First-principles data

GaIn4P3As2 (R3m), (11-20) slab, 4.2 Å film by DFT (PBEsol) → mean distance to the nearest neighbour 2.463 Å, distance between the film's outermost nuclei 2.891 Å, shortest distance between two atoms 2.289 Å
Mo2WTa (Cmm2), (010) slab, 6.8 Å film by r2SCAN meta-GGA → surface energy 3.15 J/m2
CdHg4S5 (Imm2) by r2SCAN meta-GGA → volume 26.0 Å³/atom
NiPtSi2 (P4mm), neutral silicon-site vacancy (V_Si) (next to 4 Ni, 2 Pt and 4 Si), 32-atom cell by DFT (PBEsol) → mean outward shift of the defect site's first shell of neighbours -0.002 Å, largest shift of a host atom 0.113 Å
ZrTiN2 (P4/mmm), (110) surface, 8.8 Å film by BLYP → density of states within about 0.2 eV of the Fermi level 0.460 states/eV per atom
FeMgCaH6 (F-43m) by HSE06 hybrid DFT → computed widest gap near the Fermi level 4.045 eV, computed gap between filled and empty levels 4.045 eV
VO2(R), (100) slab, 6.8 Å film by DFT-LDA → mean distance to the nearest neighbour 1.799 Å, distance between the film's outermost nuclei 6.474 Å, shortest distance between two atoms 1.755 Å
SnPbS2 (Amm2), (010) slab, 10.3 Å film by r2SCAN meta-GGA → surface energy 0.37 J/m2
ZrHfO4 (Pmmn) by HSE03 → computed band gap 5.58 eV
NbMoTe4 (P-6m2), tungsten-on-molybdenum substitution (W_Mo), 1 in 4 by MACE-MPA-0 (machine-learned potential) (remark: doubtful: it includes the strain energy of another functional's geometry) → substitution energy 0.68 eV
HfS3 (P21/m), sheet, 1 layer by DFT-LDA → ionization energy 6.06 eV
AlCuAg2 (P3m1) by PET-OMat-S (machine-learned potential) → elastic constant C44 33.35 GPa
ReMoS3Se (Pm), chlorine-on-sulfur substitution (Cl_S) (site 3 of 6), 8.33% Cl by PBE+D3(BJ) (remark: doubtful: the cells may differ in a second way, such as a distortion that only some of them made, so their differences needn't come from the stated change) → density of states within about 0.4 eV of the Fermi level 0.345 states/eV per atom
Bi3Tl2KS6 (C2/m) by MACE-MPA-0 (machine-learned potential) → formation energy -0.56 eV/atom
fcc Mg, (311) slab, 9.5 Å film by r2SCAN meta-GGA → mean distance to the nearest neighbour 3.101 Å, distance between the film's outermost nuclei 7.928 Å, shortest distance between two atoms 3.088 Å
Cu4Co (C2/m) by DFT (PBEsol) → formation energy 0.10 eV/atom